DFT results

crystal	space group	functional	reflectance (450 nm) [%]	reflectance (550 nm) [%]	reflectance (633 nm) [%]	reflectance (650 nm) [%]
V5B2P	I4/mcm	DFT-r2SCAN	51	54	54	54
La2Rh4AuGe3	P-4m2	DFT-r2SCAN	49	51	52	52
La2RhAg2	C2/m	DFT-r2SCAN	49	47	50	51
CrFe2	P-3m1	DFT-r2SCAN	59	57	56	56
YPtSn	P-62m	DFT-r2SCAN	44	49	53	55
SrPd4Pt2	I4/mmm	DFT-r2SCAN	49	57	58	59
B1 NbC	-	DFT-r2SCAN	33	43	47	49
ZnIn4	I4/m	DFT-r2SCAN	92	92	91	91